Computed values

SrZnBiF (space group P4/nmm), +1.5% (001) biaxial strain by r²SCAN+SOC => V/N 23 Å^3/atom
BeFe2Si (space group P4/mmm) by PET-OMat-S (machine-learned potential) => C44 130.0 GPa, ν (Hill average) 0.276, longitudinal sound speed in the polycrystalline material 7.346 km s⁻¹, S-wave velocity of the polycrystalline material 4.085 km s⁻¹, Debye characteristic temperature from elastic data 633.8 K
Au2CdSiS3Se (space group Cm) by HSE06 => onset of the high-absorption region (α ≥ 10/μm) 3.213 eV, power reflection coefficient at 589 nm 21.58 %, index of refraction n for 589 nm light 2.735, k (589 nm) 0.024, index of refraction n for 193 nm light 2.143, k (193 nm) 1.535
Pd2Al (space group I4/mcm) by HSE06 => computed electronic band gap 0.0 eV
MnCoCdSi (space group P4mm) by PBEsol => V/N 13 Å^3/atom
SnAg3Au3In5 (space group P3m1) by PET-OMat-S (machine-learned potential) => ΔHf -0.1 eV/atom
Sr5V5O14 (space group P-3m1) by PBE+U => net magnetization 0.2 μB per atom
Ga3PAs2 (space group I-4m2) by MN15 => V/N 22 Å^3/atom
Sc2TiInO6 (space group R3), at 2 gigapascals by PET-OMat-S (machine-learned potential) => V/N 12 Å^3/atom
Ta5Cr4Mo (space group P4/mmm) by r2SCAN => density of states N(E) averaged over approximately EF ± 0.2 eV 0.948 states/eV per atom, VRH shear modulus G 57.67 GPa, Young's modulus (Voigt–Reuss–Hill average) 159.8 GPa, C11 363.1 GPa, C12 162.9 GPa, C13 166.0 GPa
C14H8N2 (space group P21), at 3 gigapascals by SCC-DFTB+LJ (tight binding) (remark: doubtful: this method may have relaxed the cell to another structure than the given one) => hole conductivity effective mass (directional harmonic mean) 4.882 m_0
AuPS2 (space group Pm) by PBEsol+D3 => me* 0.36 m_0